First-principles data

(010)-oriented intermetallic Sc2Mg3Ni2 surface [Cmmm, no. 65], without spin polarization
functional: DFT-r2SCAN
E_surf: 0.87 J/m2

yttrium indium telluride (YInTe2) [R-3m, no. 166]
functional: DFT-HSE06
net magnetic moment μ: 0.00 Bohr magnetons per atom

intermetallic Ta3Al [Cmcm, no. 63]
functional: r2SCAN, for the best-conducting or the mean polarisation
remark: above a zero of ε1 at 0.32 eV that is too damped to count
lowest plasmon excitation energy (polarization-averaged or polarized along the best-conducting direction): 20.80 eV

La3SbSe2 [C2/m, no. 12]
functional: r2SCAN, for the best-conducting or the mean polarisation
lowest plasmon excitation energy (polarization-averaged or polarized along the best-conducting direction): 1.50 eV

Hg4Se3S [Pmn2_1, no. 31]
functional: r2SCAN+rVV10
mass density: 7.91 g/cc
E_compound − E_competing phases: 34 meV per atom
E_coh per atom: 1.99 eV atom⁻¹
total DOS at the Fermi energy: 0.01 per eV per atom

layered lithium trititanate
functional: r2SCAN with the gap of HSE06, with independent particles
film extinction coefficient at 532 nm: 0.00
film n at 532 nm: 2.15

hafnium tin oxide (Hf3SnO8) [P1, no. 1], temperature: 300, mass of: Sn, mass: 178.5
functional: Boltzmann equation in r2SCAN, with Sn's mass set to 178.5
share of κ_lat due to interband phonon tunnelling at 300 K (r2SCAN, Boltzmann equation, mass substitution on one element): 4.62 %
relative weight of four-phonon processes in the scattering of heat-conducting phonons at 300 K after changing the mass of one atomic species (r2SCAN Boltzmann transport): 4.0 %
phonon MFP at 50% κL accumulation at 300 K from the r2SCAN BTE with the atomic mass of one element modified: 40.2 nm
BTE-calculated LTC along the a axis at 300 K using r2SCAN with one element assigned a different mass: 7.66 W/mK
κL along b at 300 K (r2SCAN, phonon BTE, modified mass for one element): 7.42 W/mK
κph ∥ c (300 K, phonon BTE, DFT-r2SCAN, modified mass for one element): 6.08 W/mK

(10-11)-oriented intermetallic HfZr2 surface [P6/mmm, no. 191]
functional: DFT-r2SCAN
E_surf: 1.94 J/m2

MgCdSi2As4 [I-4, no. 82]
functional: Boltzmann equation in r2SCAN
proportion of κL due to wave-like phonon tunnelling at 300 K (Boltzmann equation, r2SCAN): 0.69 %
lattice thermal conductivity anisotropy ratio κ_max/κ_min at 300 K (BTE, r2SCAN): 1.13
lattice thermal conductivity along the least conductive direction at 300 K (BTE, r2SCAN): 9.48 W/mK
⟨Γ/ω⟩ (phonon BTE, r2SCAN, 300 K): 0.73 %
Tr(κL)/3 (r2SCAN, T = 300 K): 10.3 W/mK

La2Ga2Sn3 [C2/m]
functional: DFT-r2SCAN
formation energy per atom: -0.60 eV atom⁻¹

(10-10)-oriented scandium aluminate surface [P6_3cm, no. 185]
functional: DFT-r2SCAN
E_surf: 1.46 J/m2

scandium vanadium oxide (ScV3O9) [P2_1/m, no. 11], (100) facet
functional: DFT-r2SCAN
ionization potential: 8.25 eV

yttrium gallium sulfide (Y3GaS2) [C2/m, no. 12], (131) facet
functional: DFT-r2SCAN
work function φ: 3.33 eV

chalcopyrite magnesium silicon phosphide
functional: a thermal average over PBEsol's bands (fitted to HSE06's, with spin-orbit coupling)
hole conductivity effective mass (HSE06 bands): 0.520 m₀

lithium rhodium hydride (Li3RhH4) [Cmcm, no. 63]
functional: HSE06+D3
formation energy per atom: -0.55 eV atom⁻¹

intermetallic NiCu7 [Fm-3m, no. 225]
functional: DFT-r2SCAN
volume: 11.3 Å^3/atom

manganese niobium oxide (Mn3Nb6O11) [P-3m1, no. 164], gap: HSE06, wavelength: 589, thickness: 500
functional: r2SCAN+U
calculated Kane energy at the minimum direct band gap: 0.00 eV

GeMoO4 [C2/m, no. 12]
functional: DFT-HSE06
highest magnetic moment on any atom: 0.54 Bohr magnetons
μ0M: 0.00 T

ScAu2Al [Fm-3m]
functional: DFT-PBEsol
formation energy per atom: -0.74 eV atom⁻¹

Ba3Sr3Sb2N2 [P6_3/mmc, no. 194]
functional: DFT-r2SCAN
volume: 30.5 Å^3/atom

Ta7S12 [C2/m]
functional: r2SCAN+rVV10
remark: the magnetic order is undecided
net magnetic moment μ: 0.00 Bohr magnetons per atom

(10-10)-oriented intermetallic MnFeAl surface [P6_3/mmc, no. 194]
functional: DFT-r2SCAN
work function φ: 3.63 eV

Zn2PbSiP4 [I-4, no. 82]
functional: Boltzmann equation in the hybrid HSE06
HSE06 BTE fraction of phonon thermal conductivity arising from intermode tunneling at 300 K: 0.35 %
highest-to-lowest directional ratio of lattice thermal conductivity κl at 300 K obtained by solving the BTE with HSE06: 1.17
HSE06 Boltzmann-transport lattice thermal conductivity κl along the poorest-conducting direction at 300 K: 16.79 W/mK
avg. phonon linewidth/frequency (300 K, BTE, HSE06): 0.83 %
κl,avg (HSE06, T = 300 K): 18.7 W/mK

enargite-type copper selenophosphate
functional: DFT-r2SCAN
e-ph coupling parameter for 0.05 doped holes per atom using the r²SCAN functional: 0.143
r2SCAN ωln for hole doping of 0.05 per atom: 14.0 meV
r2SCAN superconducting transition temperature from anisotropic theory with 0.05 holes per atom: 0.0 K
r2SCAN superconducting transition temperature at a doping of 0.05 holes per atom: 0.0 K